Compound	Symmetry	Functional	Heat of formation [eV/atom]	lab value
intermetallic Ti3Co2Ag	P4/mmm	DFT-r2SCAN	-0.22	-
Cu6GaSn	P-6m2	DFT-r2SCAN	-0.02	-
BaAg2Zn3	Cmcm	DFT-r2SCAN	-0.20	-
KHgRhF6	Imma	DFT-r2SCAN	-2.00	-
intermetallic CrCo5Pt6	Immm	DFT-r2SCAN	-0.18	-
HI2	C2/m	r2SCAN+rVV10	0.08	-
ZnNpO4 (zinc neptunium oxide)	Cmmm	r2SCAN+U	-2.47	-
Cs3AcNb2O8 (cesium actinium niobium oxide)	P-3m1	DFT-r2SCAN	-2.81	-
C26H20N2O2S4	P-1	r2SCAN+rVV10	-0.08	-
Ta4Fe7Ge6 (tantalum iron germanide)	Im-3m	DFT-r2SCAN	-0.11	-
intermetallic TaCr	P63/mmc	DFT-r2SCAN	0.10	-
Y2Ir5InSi2 (yttrium iridium indium silicide)	P4/mbm	DFT-r2SCAN	-0.90	-
RbHg5Cl11 (rubidium mercury chloride)	C2/m	r2SCAN+rVV10	-1.04	-
Cs7Ni4F15 (cesium nickel fluoride)	P21/c	r2SCAN+U	-2.71	-
La4NS3	I4/mmm	DFT-r2SCAN	-2.14	-
Cm2AsSe	R-3m	r2SCAN+rVV10	-1.83	-
intermetallic Ta2VMn3	P4/mmm	DFT-r2SCAN	-0.09	-
monoclinic KPb2Br5	-	r2SCAN+rVV10	-1.31	-
SrEuPBr	R3m	r2SCAN+rVV10	-1.82	-
Tl3BSe2S	P21/m	r2SCAN+rVV10	-0.42	-
ScZn2Ge2 (scandium zinc germanide)	Cmcm	DFT-r2SCAN	-0.35	-
intermetallic NbGa2Al	I-4m2	DFT-r2SCAN	-0.42	-
CoSF	P2/m	DFT-r2SCAN	-1.22	-
Na3Cr3TiSe8 (sodium chromium titanium selenide)	R-3m	DFT-r2SCAN	-1.13	-
Sc6Co2Te (scandium cobalt telluride)	Immm	DFT-r2SCAN	-0.36	-
Na3H2At	I4/mmm	DFT-r2SCAN	-0.59	-
Cu3(PO4)2 (cupric phosphate)	P21/c	DFT-r2SCAN	-1.63	Cu3(PO4)2 (P-1): formation enthalpy = -2231.4 kJ/mol, or -1.779 eV/atom (298 K)
C7H7Br2N	P21/c	r2SCAN+rVV10	-0.04	-
La2GeTe	R3m	r2SCAN+rVV10	-1.42	-
Ni2FeAl	Fm-3m	DFT-r2SCAN	-0.35	-
InSn2I5 (indium tin iodide)	I4/mcm	r2SCAN+rVV10	-0.51	-
intermetallic LaNi6Cu6	Immm	DFT-r2SCAN	-0.06	-